Q: What does rev-vdW-DF2 give for the band of the antisymmetric C-H stretch of CH3 bonded to C (the lower in wavenumber of 2 such; 2 modes per cell) at the reacting site after the step Ru(dmbd)(CO)3 → Ru(dmbd)(CO)2* + CO* (dmbd = 2,3-dimethylbutadiene) on uncovered (110) face of tungsten (1.1 nm² per periodic cell) (remark: not checked against measurements; the product may have lower forms)?
A: The IR intensity per cell with the field normal to the surface is 11 km/mol.